Simulation summary

CdZn2Se3 (P3m1), ε_[11-20] = +1.5%, uniaxial by Stillinger-Weber (force field) → V/N 24.5 Å³ per atom